- RhRu [P-3m1]: DFT (PBEsol) density of states within about 0.2 eV of the Fermi level 0.997 states/eV per atom, mean Fermi velocity 4.645 10⁵ m/s, shear modulus (Hill average) 154.1 GPa, Young's modulus (Hill average) 398.2 GPa, elastic constant C11 566.7 GPa, elastic constant C12 195.0 GPa
- In3La [Pm-3m]: r2SCAN meta-GGA density of states within about 0.2 eV of the Fermi level 0.472 states/eV per atom, Drude plasma energy (mean over directions) 5.960 eV, resistivity times mean free path, ρλ (mean over directions) 11.90 10⁻¹⁶ Ω m²